{"formula": "3R-LaCuO2", "xc": "r2SCAN", "ε_∞ (r2SCAN)": 4.57}